HSE06 on r2SCAN geometries run on Si (Fd-3m) with Bi on 0.781% of the Si sites (3.9×10²⁰ cm⁻³), periodic array of neutral dopants, at the undoped r2SCAN lattice, no spin-orbit coupling (remark: not checked against measurements) finished: rms electron–impurity matrix element times supercell volume at momentum transfer 0.58 Å⁻¹, 0.04 eV from the band edge = 51 eV Å³
HSE run on H_i near the interface of Al₀.₂₅Ga₀.₇₅N grown pseudomorphically on GaN(0001), 5.2 Å into the Al0.25Ga0.75N from interface 2, the N face, (000-1), of GaN against Al0.25Ga0.75N, bonded to 1 Ga + 1 N at charge +1, bonded to 3 Ga at charge -1 (remark: one site in one model; one charge is only metastable; this method missed its lab check; includes rebonding) finished: vertical transition level relative to the valence band maximum of GaN, q = 0 → +1 = -0.01 eV, E(q = +1, geometry of q = 0) − E(q = +1, relaxed geometry) = 3.62 eV, offset ΔQ of the potential energy minima in the configuration coordinate diagram, +1/0 = 7.0 amu^½ Å
r2SCAN+rVV10//rev-vdW-DF2 run on Mo((CH3)3CN)(N(CH3)2)2 adsorbed on Si-terminated Mo3Si(110) (remark: the same calculation in rev-vdW-DF2 missed its lab check) finished: E_form using solid Mo and CH₄, NH₃ and H₂ gases as references = 5.61 eV
HISS run on bixbyite indium(III) oxide, point defect V(In), In site with O coordination number 6 and average bond distance 2.19 Å, supercell moment 0 μB for charge -1, 1 μB for charge -2, metastable atomic arrangement for charge -1 (remark: one charge is never the lowest (negative U); a lower electronic state was found; one vibration describes it poorly; such barriers missed their lab check, and real ones can be far lower) finished: classical electron-capture energy barrier from the crossing of the configuration-coordinate curves, initial charge -1 = 1.12 eV
rev-vdW-DF2 run on reaction H2* → 2 H* on Si-terminated tetragonal MoSi2(112) precovered with 12.1 Si per nm², slab cell with a surface area of 1.24 nm² (remark: this method missed its lab check on clean surfaces' barriers; the surface itself rearranges; the layer rearranges into a lower form than its reference) finished: energy barrier for the surface reaction from the adsorbed initial state = 0.71 eV, reverse activation energy relative to the separately adsorbed products = 1.80 eV, TS energy vs. gas-phase reactant = 0.63 eV
rev-vdW-DF2//r2SCAN+rVV10 run on clean (111) facet of Pt, reaction MoO2Cl2 → MoO2Cl* + Cl* at a full inhibitor layer of bis(dimethylamino)dimethylsilane (bound by SiMe2(NMe2)2 → SiC6H17N2* + ½ H2; 1.2 per nm²), in-plane cell area 1.67 nm² (remark: not checked against measurements; from a constrained structure, not a true saddle) finished: transition-state energy referenced to the reactants at infinite separation = -1.83 eV, ETS(inhibited) − ETS(uninhibited), each at its best site = -0.74 eV
LAK on r2SCAN geometries run on amorphous In-Ga-Zn oxide (In:Ga:Zn = 2:1:2), O atom (neighbours Ga at 1.87 Å (which has 4 O), Ga at 1.89 Å (4 O), Zn at 1.94 Å (4 O); 2.47 Å from the defect) at an O vacancy (charge +1; the missing O was bonded to 1 In, 1 Ga and 1 Zn; nearest metals Ga at 1.7 Å, Zn at 1.9 Å, In at 2.1 Å, Zn at 3.3 Å and In at 3.4 Å) (remark: a learned potential made the glass; this form is never the stable one in HSE06) finished: s-projected atomic spin population (PAW sphere) = 0.008 electrons, p-projected spin density integrated over the atomic PAW sphere = 0.049 electrons
rev-vdW-DF2 run on Ir(CH2CHCH2)2 adsorbed on Ir(111) precovered with 3.7 CH3C per nm², 1.61 nm² cell (remark: this method missed its lab check on clean surfaces) finished: formation energy E_f with respect to solid iridium and gaseous CH₄ and H₂ = 5.40 eV
r2SCAN+rVV10 run on Si(100)-(2×1), with one H on each dimer atom, reaction Mo(CO)6 → Mo(CO)5* + CO, 1.18 nm² cell finished: dTS(Mo–C) of the bond cleaved in the reaction = 3.03 angstrom, lower bound on ν_imag of the transition state = 97 cm⁻¹, zero-point vibrational energy (ZPVE) correction to the transition-state energy vs separated reactants = -0.04 eV
r2SCAN+rVV10 run on methylated amorphous SiO₂ with 2.8 × 10¹⁴ Si-CH₃/cm² and 1.4 × 10¹⁴ OH/cm² (SiOCH model), methoxytrimethylsilane adsorbed, in-plane cell area 1.45 nm² (remark: one patch of a glass that a learned potential made; the slab may have a lower form) finished: closest O···H contact, O of the molecule to H of the surface = 1.69 angstrom, Bader charge of the adsorbate = 0.04 e
r²SCAN run on wurtzite Al0.75Sc0.25N with Zn on 12.5% of the cation sites and compensating vacancies on 4.17% of the N sites, stress-free, one quasi-random Al30Sc12Zn6N46 cell, lowest unconstrained path found for polarization reversal in 48 formula units (remark: not checked against measurements) finished: activation barrier for ferroelectric switching = 53.5 meV per formula unit
PBE0-D3(BJ) run on the gas-phase reaction TaCl4(OtBu) → TaCl3(OtBu) + Cl finished: R(Ta-Cl_LG) in the reactant, LG = leaving group = 2.344 angstrom, total WMBO to the leaving ligand = 0.86, relaxed force constant of the breaking bond = 194 N/m, q_Bader(LG), reactant (LG = leaving group) = -0.59 e, De (frozen fragment geometries) = 465 kJ/mol
r2SCAN+rVV10 run on single Mo atom adsorbed on the Ru(0001) surface at a biaxial tensile strain of 1.5% (remark: not checked against measurements) finished: lowest hopping diffusion barrier = 0.585 eV
GGA-PBEsol run on tetragonal (P42/nmc) ZrO₂ co-doped with 3.12 at.% Al and 3.12 at.% Ta (cation basis), zero external stress, random alloy modelled by one Zr₃₀AlTaO₆₄ SQS (remark: the same calculation in r2SCAN+rVV10 missed its lab check) finished: average low-frequency dielectric constant at constant strain = 57.5, ε_min^S (static, smallest principal value) = 19.9, second-largest principal static permittivity at constant strain = 70.8, highest principal static relative permittivity at constant strain = 81.8
dielectric-dependent range-separated hybrid r2SCAN run on Nb_Hf point defect in suspended monolayer 1T-HfS₂ (remark: such values missed their lab check) finished: (+1/0) donor level above the valence band = 1.47 eV, (+1/0) donor level below the conduction band = 1.58 eV, (+1/0) transition level referenced to vacuum = -6.02 eV, (0/-1) acceptor level above the valence band = 2.12 eV, (0/-1) acceptor level below the conduction band = 0.94 eV, (0/-1) transition level referenced to vacuum = -5.38 eV
PBE0-D3(BJ)//ωB97X-D3(BJ) run on gaseous SiF(NH2), name: amidofluorosilicon (remark: not checked against measurements; the ion is at best metastable) finished: electron affinity E(optimized neutral) − E(optimized anion) = -0.18 eV, vertical detachment energy (VDE) of the anion = 0.62 eV
CCSD(T)//ωB97X-D3(BJ) run on gaseous Se(SiMe3), name: (trimethylsilyl)selenium (remark: not checked against measurements) finished: ionization energy without geometry relaxation = 8.72 eV, IP_ad = 8.47 eV, vertical electron affinity = 2.27 eV, electron affinity E(optimized neutral) − E(optimized anion) = 2.51 eV, vertical detachment energy (VDE) of the anion = 2.71 eV
r2SCAN+rVV10 run on HfO₂:(Sc,Nb) in the polar Pca2₁ phase, on 6.25% and 6.25% of cation sites respectively, zero external stress, random alloy modelled by one Hf₂₈Sc₂Nb₂O₆₄ SQS finished: average transverse effective charge Z*T of Sc = 4.02 e, average transverse effective charge Z*T of Hf = 5.23 e, average transverse effective charge Z*T of Nb = 6.16 e, average transverse effective charge Z*T of O = -2.61 e
r2SCAN-D4//ωB97X-D3(BJ) run on gas-phase dissociative electron attachment e⁻ + Se(OEt)2 → Se(OEt) + OEt⁻ (remark: not checked against measurements) finished: 0 K thermochemical limit for the reaction = 0.72 eV
PBE0-D3(BJ) run on gas-phase reaction Rh(iPr-amd)3 + NH3 → Rh(NH2)(iPr-amd)2 + HiPr-amd, iPr-amd: N,N'-diisopropylacetamidinato (remark: not checked against measurements; the saddle lies below the separated products; the barrier from the reactants' complex may be much higher) finished: one-step enthalpic barrier at 298 K, measured from the isolated reactants = 3.3 kJ/mol, ΔS‡ (298 K, 1 bar), one step, relative to separated reactants = -174 J/(mol K)
one-shot HSE06 on r2SCAN+rVV10 orbitals and geometries run on a free-standing (111) film of 4 cation layers cut from polar orthorhombic (Pca21) Hf0.5Zr0.5O2, polar axis c, Hf and Zr in alternate planes, with 1 × (F⁻ added on the positive face and O replaced by F on the negative face) per 45 Å² cell (remark: this method missed its lab check; the k-mesh can miss a band edge) finished: bulk-referenced ionization potential of the positively polarized surface = 8.38 eV, ionisation energy from the bulk band edge (polarisation's negative face) = 8.00 eV
GGA-PBEsol run on wurtzite AlN with In on 16.7% of the cation sites, with the dopants confined to every second basal plane, stress-free, Al40In8N48 cell, single domain (remark: the same calculation in r2SCAN+rVV10 missed its lab check) finished: d33 = 5.5 pm/V, d31 = -2.5 pm/V, d15 = -4.1 pm/V, film piezoelectric modulus d33,f under substrate clamping, along c = 3.96 pm/V
HSE06 on r2SCAN geometries run on amorphous InGaZnO_x (In/Ga/Zn molar ratio 1/1/2), Ga atom (neighbours O at 1.83, 1.83 and 1.85 Å; nearest metal Zn at 2.88 Å; 1.82 Å from the defect) with the most spin in its sphere at an O vacancy (charge +1; the missing O was bonded to 1 In and 2 Ga; nearest metals Ga at 1.8 Å, Ga at 1.8 Å, In at 2.3 Å, Zn at 3.1 Å and Ga at 3.4 Å) (remark: not checked against measurements; a learned potential made the glass; this method's Ga and In couplings were 30 to 70% too small in two measured radicals; the isotropic part lacks core polarization; this form is never the stable one in HSE06) finished: A_iso(⁶⁹Ga) = 858 MHz, principal ⁶⁹Ga hyperfine coupling constant of smallest magnitude = 807 MHz, ⁶⁹Ga hyperfine principal value (intermediate in magnitude) = 810 MHz, ⁶⁹Ga HFC tensor principal value of greatest magnitude = 957 MHz
r2SCAN-D4//ωB97X-D3(BJ) run on gaseous ScMe, name: methylscandium (remark: not checked against measurements) finished: IP_ad = 6.07 eV, vertical electron affinity = 0.53 eV, electron affinity E(optimized neutral) − E(optimized anion) = 0.60 eV, vertical detachment energy (VDE) of the anion = 0.68 eV
HSE06 + Boltzmann transport with a constant relaxation time run on BaPd in Cmcm, r2SCAN cell and atomic positions, with b > c > a (remark: the same calculation in r2SCAN missed its lab check on Hall coefficients for a constant mean free path; this method found a gap on its coarse mesh, which may be false; the mean Hall coefficient's sign depends on the scattering that is assumed; so anisotropic that a polycrystal's value can lie far from the mean) finished: ordinary Hall coefficient for B ∥ a and ωcτ ≪ 1 at 295 K (RH < 0 for electrons) = 44.3 ×10⁻¹⁰ m³/C, initial slope dρ_H/dB of the ordinary Hall resistivity for B ∥ b at 295 K (negative if electron-like) = 11.3 ×10⁻¹⁰ m³/C, ordinary part of the weak-field Hall coefficient at 295 K for H//c (RH < 0 if electron-like) = -121 ×10⁻¹⁰ m³/C, ordinary Hall effect (OHE) coefficient averaged over orientations at 295 K (weak field, negative for electrons) = -22.0 ×10⁻¹⁰ m³/C
r2SCAN ΔSCF on r2SCAN+rVV10 geometries run on monoclinic ZrO₂(1̄11) hydroxylated to 4.5 bridged OH groups/nm², surface Zr atom (bonded to 6 O, and to Cl of the adsorbate; 1.7 Å below the adsorbate-free surface's top heavy atom) beside reacted Cl2 (split into Cl (on Zr) and ClHO (with OH from the slab, on Zr)), coverage = 0.75/nm2 (remark: its lab check passed, but had no case like this; its calibration, in a metal, may not carry over; other products may be lower; less sure for a transition metal in a compound) finished: Zr 3d5/2 XPS binding energy referred to the vacuum level of the surface before adsorption and calibrated to a single measured peak = 186.16 eV
LAK on r2SCAN geometries run on amorphous InGaZnO_x (In/Ga/Zn molar ratio 3/1/2), O atom (bonded to 3 In at 2.07 to 2.15 Å), melt-quench model no. 5, without defects (remark: such values missed their lab check; a learned potential made the glass) finished: ¹⁷O quadrupole coupling C_Q (eQV_zz/h) = 4.60 MHz
rev-vdW-DF2//r2SCAN+rVV10 run on I adsorbed on clean Cu(110), coverage 11.2 nm⁻², reaction HI(g) → I(surface) + 1/2 H2(g), 0.72 nm² slab cell (remark: r2SCAN+rVV10 missed its lab check; a rebuilt layer, which a real surface needn't reach) finished: mean energy of reaction for building up this coverage from zero = -1.18 eV
r2SCAN ΔSCF run on amorphous InGaZnO_x (In/Ga/Zn molar ratio 2/1/1), Zn atom (with a share of the trapped electrons; neighbours O at 2.00, 2.00 and 2.02 Å; nearest metal In at 2.85 Å; 1.43 Å from the defect) at an O vacancy (charge 0; the missing O was bonded to 2 In, 1 Ga and 1 Zn; nearest metals Zn at 1.4 Å, In at 2.3 Å, In at 2.4 Å, Ga at 2.4 Å and Zn at 3.5 Å) (remark: not checked against measurements; a learned potential made the glass; it may ionize in a larger cell) finished: Zn 2p core-level binding energy shift relative to the Zn average in the defect-free film = -0.11 eV
transition-state theory on optB88-vdW//r2SCAN+rVV10 run on clean (110) facet of W, reaction MoCl5 → MoCl4* + Cl* at a full inhibitor layer of 1,2,4-triazole (bound by triazole → C2H3N3*; 2.7 per nm²), 1.48 nm² surface unit cell, gas-phase pressure of 10 Pa (remark: not checked against measurements; an unconfirmed saddle; the inhibitors move aside, over an unknown barrier; with estimated vibrations) finished: log10 of the reverse rate constant in s⁻¹ at 400 °C = 10.7, base-10 logarithm of the reactive sticking coefficient, 400 °C = 0.0
transition-state theory on PBEsol run on Si adatom on Ti(0001) (remark: the same calculation in r2SCAN+rVV10 missed its lab check on barriers; the search for paths was incomplete; a saddle lies slightly off the traced path; the program warned about an electronic state; only a scale, as the barrier is under 3 kT) finished: rate constant k_hop(100 °C) per path, easiest direction = 4.3e+11 s⁻¹, rate constant k_hop(250 °C) per path, easiest direction = 9.2e+11 s⁻¹, rate constant k_hop(400 °C) per path, easiest direction = 1.4e+12 s⁻¹
r²SCAN run on amorphous InGaZnO_x (In/Ga/Zn molar ratio 4/2/3), Ga atom (bonded to 5 O; 3.25 Å from the defect) at an O vacancy holding one H (charge +1; as H on metal; the missing O was bonded to 2 In and 1 Ga; nearest metals Ga at 1.7 Å, In at 2.2 Å, In at 2.3 Å, Zn at 2.7 Å and Zn at 3.5 Å) (remark: not checked against measurements; a learned potential made the glass; without the cell's charged background, about 0.2 eV higher per unit of positive charge; with the core hole its sign may differ) finished: initial-state chemical shift of the Ga 1s binding energy from its mean in the defect-free film = 0.11 eV, Ga 1s BE shift (initial state only, same atom, defective minus pristine) = -0.20 eV